Computed values

Formula & Case & Functional & Remark & Relative energy of the transition state (zero: isolated neutral dangling bond + gaseous H2 + hole at the top of the Ge valence band) [eV] \\
\hline
threefold-coordinated Ge atom with one dangling bond and three Ge neighbours, near the interface between GeO2 and Ge(001) & 1.5 Å into the Ge from interface 2, total charge +1, reaction: Ge-H + H in a bond of the channel → bare Ge + H2 & HISS & one path at one site in one model; an end point may not be fully relaxed; more than one step, with one saddle converged; not checked against measurements & 1.00 \\